[DFT-r2SCAN] Zr4Al2SbP [Pm] (remark: doubtful: it includes the strain energy of another functional's geometry): formation energy = -0.79 eV/atom
[DFT-r2SCAN] MoSSe [P-3m1] (remark: doubtful: it includes the strain energy of another functional's geometry): formation energy = -0.85 eV/atom
[DFT-PBEsol] Ba1 O6 Sn1 Sr1 Ti1 [I-4, no. 82]: formation energy = -2.80 eV/atom
[PBE+D3(BJ)] Mo1 S6 W2 [Cm, no. 8], 2D form, 1L nanosheet: formation energy = -0.88 eV/atom
[PET-OMat-S (machine-learned potential)] C1 Ge1 Si2 [R3m, no. 160]: formation energy = 0.36 eV/atom
[DFT-PBEsol] C1 Ge1 Si4 [P-1, no. 2]: formation energy = 0.10 eV/atom
[DFT-PBEsol] Ge1 Pd6 Si2 [P-6, no. 174]: formation energy = -0.71 eV/atom
[MACE-MPA-0 (machine-learned potential)] La1 Nb2 O8 Y1 [C2, no. 5]: formation energy = -3.27 eV/atom
[LAK] Ba1 F2 I2 Sr1 [Imma, no. 74] (remark: doubtful: it includes the strain energy of another functional's geometry): formation energy = -3.28 eV/atom
[PET-OMat-S+D3(BJ) (machine-learned potential)] In2 S4 Sr1 [Cccm, no. 66]: formation energy = -1.17 eV/atom
[DFT-PBE] Ge1 Hf2 O8 Si1 [Pm, no. 6]: formation energy = -2.72 eV/atom
[DFT (LDA)] Mo3 Se2 Te6 W1 [Pm, no. 6] (remark: doubtful: it includes the strain energy of another functional's geometry): formation energy = -0.30 eV/atom